Lu2IrPd [Fm-3m], wavelength: 633, thickness: 10 by PBEsol => ⟨σ_abs⟩/V over the 400–700 nm band for a small sphere in H₂O 23.8 μm² per μm³, ⟨σ_abs⟩/V over the 700–1350 nm band for a small sphere in H₂O 5.9 μm² per μm³, average interband ε_2 from 800 to 2500 nm 25.6
hexagonal ScAlB₄ [P6/mmm] by isotropic Eliashberg theory in PBEsol => superconducting transition temperature from isotropic Eliashberg theory 0.0 K
monoclinic PtHf₂N₂I₄ [C2/m] by r2SCAN+D4 => D_calc 7.36 g/cc, energy relative to competing phases 23 meV per atom
orthorhombic ZnHfS₃ [Cmc2₁] by r2SCAN+rVV10 => mean atomic volume 21 Å³/atom
monoclinic Ba₂GeSe₄ [P2₁/m] by r2SCAN+rVV10 => total magnetic moment per atom 0.0 Bohr magnetons per atom
γ′-Fe₃PtN by phonons alone in PBEsol, with the spins held in order, at 300 K => electron MFP for e-ph scattering ℓ_e-ph(300 K) 8.3 nm, phonon contribution to the electrical resistivity at 300 K 23.37 uOhm cm
cubic Na₃TlCl₄ [Pm-3m] by r2SCAN => E_f -1.8 eV atom⁻¹
orthorhombic InHfS₄Cl [Pmmn] by r2SCAN+rVV10 => total magnetic moment per atom 0.0 Bohr magnetons per atom